Co₂Pt₃Ni₂ in R3m, #160 / PBEsol / ΔE_f: 0.03 eV/atom
Mg4CuZn in I422 / optB88-vdW (remark: doubtful: it includes the strain energy of another functional's geometry) / ΔE_f: -0.09 eV/atom
TaNbW₂C₃ in R3m, #160 / rev-vdW-DF2 / density of states N(E) averaged over approximately E_F ± 0.4 eV: 0.447 states/eV per atom
Zr₃GaO in Cmcm, #63, neutral point defect V(Zr) (14-fold site), 30-atom simulation cell, with respect to the elemental phases / LDA (remark: doubtful: it includes the strain energy of another functional's geometry) / energy of formation: 2.85 eV
D022 VPd₃, point defect Ti(V), 1-in-8 replacement / r²SCAN / unit cell dimension a: 3.859 Å / c-axis length: 7.785 Å / average distance from the dopant site to its 12 nearest neighbors: 2.745 Å / lattice volume change on a per-atom basis: 0.413 %
Ti₃AlO(110) slab in Cmcm, #63, d_slab = 8.7 Å / WC (remark: doubtful: it includes the strain energy of another functional's geometry) / surface formation energy: 2.39 J m-2
PtPd₈ in I4/mmm, #139 / HSE06 / calculated E_g: 0.00 eV
ordered Cu₂Si₀.₅Ge₀.₅S₃ in P1, #1 / r²SCAN / mean atomic volume: 17.8 Å^3/atom
Ru₂Al₃ in I4/mmm, #139, point defect Nb(Ru), 1-in-10 replacement / r²SCAN / unit cell dimension a: 3.098 Å / c-axis length: 14.45 Å / average distance from the dopant site to its 14 nearest neighbors: 2.854 Å / lattice volume change on a per-atom basis: 2.532 %
Ca₃Bi₂Sb(10-10) slab in P6₃/mcm, #193, d_slab = 14.3 Å / r²SCAN (remark: doubtful) / surface formation energy: 0.57 J m-2
La₂Co₃Ir in R-3m, #166 / rMS-RPBEl (remark: doubtful: it includes the strain energy of another functional's geometry) / mixing enthalpy with respect to Fd-3m LaIr₂ and Fd-3m LaCo₂: 19.42 meV/atom
VIr₃ in Pm-3m, #221 / MACE-MPA-0 (machine-learned potential) / ΔE_f: -0.47 eV/atom
ordered Hf₀.₅Ti₁.₅CN in R3m, #160 / r2SCAN+SOC / density of states N(E) averaged over approximately E_F ± 0.2 eV: 0.318 states/eV per atom
ZnSb₂(100) slab in P4₃2₁2, #96, d_slab = 8.9 Å / EV93 / valence band maximum below the vacuum level: 4.55 eV
SrCu₂As₂(100) slab in P4/nmm, #129, d_slab = 8.5 Å / r²SCAN / density of states N(E) averaged over approximately E_F ± 0.2 eV: 0.493 states/eV per atom
Ni₃In₇ in Im-3m, #229, point defect Pb(In) (4-fold site), 1-in-28 replacement / PBEsol / energy of substitution: 0.37 eV